DFT results

r²SCAN on HSE06 geometries run on monoclinic HfO2 in P21/c, Sc on Hf's site next to Si on Hf's site, charge 0, spin 1/2, about C1 symmetry, nucleus: O with 1 O at 2.10 Å and 3 Hf at 2.10 to 2.16 Å, 2.1 Å from the atom with the most spin (remark: a lower, rearranged state exists; in a test radical the isotropic part was over 25% off the all-electron value) finished: isotropic ¹⁷O hyperfine coupling a = -97.6 MHz, axial ¹⁷O hyperfine coupling b (A∥ = a + 2b) = -73.6 MHz
r²SCAN on HSE06 geometries run on monoclinic ZrO2 in P21/c, F on O's site next to Sr on Zr's site, charge 0, spin 1/2, on the O site with 3 Zr at a mean 2.09 Å, about C1 symmetry, nucleus: O with 2 Zr at 2.05 to 2.12 Å, 1 O at 2.09 Å and 1 Sr at 2.38 Å, with the most spin (remark: this charge is never the stable one; in a test radical the isotropic part was over 25% off the all-electron value) finished: isotropic ¹⁷O hyperfine coupling a = -83.2 MHz, axial ¹⁷O hyperfine coupling b (A∥ = a + 2b) = -86.0 MHz
HSE06 run on α-Al2O3 in R-3c, Mg on Al's site next to Mg on Al's site, charge +1, spin 3/2, about C1 symmetry, nucleus: O with 4 Al at 1.87 to 2.14 Å, 2.46 Å from the atom with the most spin (remark: the ground state is unsure) finished: isotropic ¹⁷O hyperfine coupling a = -8.77 MHz, axial ¹⁷O hyperfine coupling b (A∥ = a + 2b) = -10.5 MHz, quadrupole coupling eQVzz/h of ¹⁷O = -1.71 MHz, field-gradient asymmetry η = 0.35, net spin on the atom (in its Voronoi cell) = 0.215 electrons, net s spin on the atom (in its PAW sphere) = 0.005 electrons
r²SCAN on HSE06 geometries run on HfZrO4 in Pc, Al on Hf's site next to C on O's site, polar orthorhombic phase, Hf and Zr in alternate (001) planes, charge 0, spin 1/2, on the O site with 2 Hf and 1 Zr at a mean 2.11 Å, about C1 symmetry, nucleus: O with 1 Hf at 2.03 Å and 2 Zr at 2.04 to 2.13 Å, 3.06 Å from the atom with the most spin (remark: in a test radical the isotropic part was over 25% off the all-electron value) finished: isotropic ¹⁷O hyperfine coupling a = -11.1 MHz, axial ¹⁷O hyperfine coupling b (A∥ = a + 2b) = -2.11 MHz
r²SCAN on HSE06 geometries run on low quartz (SiO2), substitutional Sn on the Si site paired with substitutional S on the O site, charge +1, spin 1/2, about C1 symmetry, nucleus: O with 2 Si at 1.58 to 1.63 Å, 3.01 Å from the atom with the most spin (remark: in a test radical the isotropic part was over 25% off the all-electron value) finished: isotropic ¹⁷O hyperfine coupling a = -3.71 MHz, axial ¹⁷O hyperfine coupling b (A∥ = a + 2b) = -6.29 MHz
HSE06 run on beta-Ga2O3 in C2/m, #12, substitutional Li on the Ga site paired with substitutional F on the O site, charge +2, spin 3/2, on the Ga site with 4 O at a mean 1.84 Å and the O site with 4 Ga at a mean 2.01 Å, about Cs symmetry, nucleus: O with 1 Li at 1.89 Å and 2 Ga at 1.89 to 2.02 Å, 2.99 Å from the atom with the most spin, mean of 2 alike (remark: the ground state is unsure) finished: isotropic ¹⁷O hyperfine coupling a = -20.2 MHz, axial ¹⁷O hyperfine coupling b (A∥ = a + 2b) = -41.8 MHz, quadrupole coupling eQVzz/h of ¹⁷O = -12.4 MHz, field-gradient asymmetry η = 0.50, net spin on the atom (in its Voronoi cell) = 0.821 electrons, net s spin on the atom (in its PAW sphere) = 0.013 electrons
r²SCAN on HSE06 geometries run on MgO, substitutional Ti on the Mg site paired with substitutional B on the Mg site, charge +1, spin 1, about C1 symmetry, nucleus: O with 1 B at 1.39 Å, 3 Mg at 2.11 to 2.26 Å and 1 Ti at 2.25 Å, 2.25 Å from the atom with the most spin (remark: in a test radical the isotropic part was over 25% off the all-electron value) finished: isotropic ¹⁷O hyperfine coupling a = -10.3 MHz, axial ¹⁷O hyperfine coupling b (A∥ = a + 2b) = 0.59 MHz
r²SCAN on HSE06 geometries run on rutile GeO2 in P42/mnm, N on O's site next to N on O's site, charge +1, spin 1/2, about C1 symmetry, nucleus: O with 3 Ge at 1.87 to 1.92 Å, 2.46 Å from the atom with the most spin (remark: this charge is never the stable one; in a test radical the isotropic part was over 25% off the all-electron value) finished: isotropic ¹⁷O hyperfine coupling a = -3.63 MHz, axial ¹⁷O hyperfine coupling b (A∥ = a + 2b) = -12.3 MHz
PBEsol on HSE06 geometries run on rutile TiO2 in P4_2/mnm, #136, substitutional Ru on the Ti site, charge +3, spin 1/2, about Cs symmetry, nucleus: O with 3 Ti at 1.84 to 2.01 Å, 4.6 Å from the atom with the most spin, mean of 4 alike finished: isotropic ¹⁷O hyperfine coupling a = -1.17 MHz, axial ¹⁷O hyperfine coupling b (A∥ = a + 2b) = -0.68 MHz, quadrupole coupling eQVzz/h of ¹⁷O = 1.14 MHz, net spin on the atom (in its Voronoi cell) = 0.003 electrons
r²SCAN on HSE06 geometries run on hexagonal La2O3 in P-3m1, Cr on La's site, charge 0, spin 3/2, about Cs symmetry, nucleus: O with 1 Cr at 1.86 Å and 3 La at 2.37 to 2.39 Å, 1.86 Å from the atom with the most spin (remark: in a test radical the isotropic part was over 25% off the all-electron value) finished: isotropic ¹⁷O hyperfine coupling a = -1.04 MHz, axial ¹⁷O hyperfine coupling b (A∥ = a + 2b) = 3.31 MHz
r²SCAN on HSE06 geometries run on zircon-type ZrSiO4, interstitial H atom paired with substitutional La on the Zr site, charge -1, spin 1/2, about C1 symmetry, nucleus: O with 1 H at 0.99 Å, 1 Si at 1.68 Å, 1 Zr at 2.36 Å and 1 La at 2.57 Å, 2.36 Å from the atom with the most spin (remark: this charge is never the stable one; in a test radical the isotropic part was over 25% off the all-electron value) finished: isotropic ¹⁷O hyperfine coupling a = 1.25 MHz, axial ¹⁷O hyperfine coupling b (A∥ = a + 2b) = -0.62 MHz
r²SCAN on HSE06 geometries run on HfSiO4 in I4_1/amd, #141, substitutional P on the Si site paired with substitutional N on the O site, charge +1, spin 1/2, about Cs symmetry, nucleus: O with 1 P at 1.54 Å and 2 Hf at 2.18 to 2.42 Å, 2.42 Å from the atom with the most spin (remark: in a test radical the isotropic part was over 25% off the all-electron value) finished: isotropic ¹⁷O hyperfine coupling a = -0.17 MHz, axial ¹⁷O hyperfine coupling b (A∥ = a + 2b) = -3.99 MHz